Computed values

## AuCuPd₂V₆ in Amm2, no. 38, -3% uniaxial strain along [001]
rev-vdW-DF2 results
atomic volume: 13.9 Å³/atom